DFT results

| compound | symmetry | system | theory | remark | result |
|---|---|---|---|---|---|
| the reaction Ni(PF3)4* → Ni(PF3)3* + PF3* on Ni/Si-terminated NiSi(010) (axes b < a < c) | - | - | r²SCAN+rVV10//rev-vdW-DF2 | this method puts whole depositions too far uphill; the surface itself rearranges | ΔE of reaction with adsorbates at infinite separation -1.76 eV |
| Si(OEt)4 adsorbed on fluorinated β-Ga2O3(010), with 2.9 terminal F and 8.7 bridging F per nm² | - | coverage 0.73 per nm², intact | r²SCAN+rVV10 | the surface is metastable, as it has a lower form | d_min(O_ads-Ga_surf) 1.96 Å; d_min(Si_ads-F_surf) 1.85 Å; largest change in d(Si–O) from the free to the adsorbed molecule 0.124 Å; largest change in d(C–O) from the free to the adsorbed molecule 0.054 Å; largest adsorption-induced change in C-C bond length -0.011 Å |
| single palladium adatom at a close-packed step of Ag(100) | - | - | transition-state theory on RPBE with r²SCAN+rVV10's prefactor | the same calculation in r2SCAN+rVV10 missed its lab check on barriers | terrace hopping rate per path at 25 °C 5.8 s⁻¹; terrace hopping rate per path at 100 °C 1300 s⁻¹; terrace hopping rate per path at 250 °C 630000 s⁻¹; terrace hopping rate per path at 400 °C 1.9e+07 s⁻¹ |
| cubic BN | - | H(i), total magnetic moment 1 μB for q = 0 and 0 μB for q = -1, metastable configuration at q = 0 | HISS + one-dimensional multiphonon theory with HSE06 coupling | depends on where the coupling is taken; such values missed their lab check badly, and real capture can be far faster | electron capture cross section by direct multiphonon emission at room temperature for the defect in charge state 0 2.4e-16 cm² |
| cyclo[CH(O)CHCHCHCH](ads) + O(ads) → cyclo[CCHCH(O)CHCH](ads) + OH(ads) on Rh(100) | - | - | rev-vdW-DF2 | not checked against measurements | ΔE of reaction with adsorbates at infinite separation 0.42 eV |
| near-interface Si dangling bond with three C back-bonds at SiO2/4H-SiC(1-100) | - | 0.2 Å into the 4H-SiC from interface 1, total charge 0, reaction: Si• + HF → Si-F + H | HISS + transition-state theory with a kT/h prefactor | one path at one site in one model; the released atom ends up bonded, not free; a higher saddle may be missing; the products have a lower arrangement; not checked against measurements | log10(k_reverse [s⁻¹]) at 125 °C, incl. ZPE 2.2; log10(k_reverse [s⁻¹]) at 400 °C, incl. ZPE 6.8 |
| PdSi | Pnma | MnP-type structure, axes b < a < c, in shear on (010) along [100], other stresses relaxed | RPBE | not checked against measurements | engineering shear strain at peak shear stress 19.2 % |
| gas-phase silylation reaction ZrF4 + SiH2Cl2 → Zr(SiHCl2)F3 + HF | - | - | PBE0-D3(BJ)//ωB97X-D3(BJ) | not checked against measurements; an atom bridges the metal and another atom in the product | enthalpy change of the reaction at 298 K 206.2 kJ mol⁻¹ |
| a-HfO2 surface, no adsorbates | - | ligand transfer O* + MoF6 → O-MoF5* + F*, which hands F to a top Hf atom (originally bonded to 5 O), in-plane supercell area: 1.19 nm2 | HSE06-D3(BJ)//r²SCAN+rVV10 | not checked against measurements; one patch of a glass that a learned potential made | E_ads before reaction (negative = bound) -2.90 eV; reaction energy from the separated reactants to the product -3.34 eV; product energy relative to the isolated reactants, at the most favourable site found -3.59 eV |
| H-terminated Si(110) (one H per surface Si atom) | - | etch step (*Si)(*SiH)SiBr2 + Br2(g) → (*Si)SiBr3 + *SiHBr (Br2 breaking the Si-Si chain bond; once the site has reacted with 1 HBr), lateral cell size: 1.25 nm² | r²SCAN+rVV10 | a ligand bridges two atoms, which the equation doesn't show | d(Si–Br), shorter of the two new bonds, product 2.44 Å; length of the new Si-Br bond in the product, longer of two 2.44 Å |
| the gas-phase protolysis TiCpCl3 + N2H4 → Ti(NH2NH)CpCl2 + HCl | - | - | ωB97M-V//ωB97X-D3(BJ) | this method missed its lab check on transition metals' reaction enthalpies | enthalpy change of the reaction at 298 K 11.6 kJ mol⁻¹; molar Gibbs energy change on reaction at 100 °C and a pressure of 1 bar 27.3 kJ mol⁻¹; molar Gibbs energy change on reaction at 200 °C and a pressure of 1 bar 31.1 kJ mol⁻¹; molar Gibbs energy change on reaction at 300 °C and a pressure of 1 bar 34.7 kJ mol⁻¹; molar Gibbs energy change on reaction at 400 °C and a pressure of 1 bar 38.2 kJ mol⁻¹ |
| W substituting for Al at the (211) twin boundary in θ-CuAl2 | - | 1 solute atom per 0.74 nm² | RPBE | not checked against measurements | solute-induced change in the work of separation per solute atom in the Rice-Wang model, lowest-energy site on either fracture surface (negative = embrittling) 0.59 eV |